{"compound": "fluorite TiO2", "space_group": "Fm-3m, cubic", "experiment": "TiO2 (rutile, P42/mnm): highest zone-centre phonon = 826 cm⁻¹ (B2g, highest Raman-active mode)", "method": "DFT-PBE", "remark": "without LO-TO splitting", "highest optical phonon frequency at Γ [1/cm]": 561}
{"compound": "Ti2AlN3", "space_group": "P-3m1, trigonal", "system": "pressurized to 8 GPa", "method": "DFT-PBE", "average DOS within approximately ±0.2 eV of the Fermi level [states/eV per atom]": 0.256}
{"compound": "AuNiB", "space_group": "Pmn21, orthorhombic", "method": "SevenNet-l3i5 (machine-learned potential)", "remark": "doubtful: it relaxed to a cell whose proportions differ from the given one's by over 8%; without LO-TO splitting", "highest optical phonon frequency at Γ [1/cm]": 596}
{"compound": "Y2ScInN4", "space_group": "R3m, rhombohedral", "method": "DFT-r2SCAN", "theoretical minimum direct band gap [eV]": 1.892}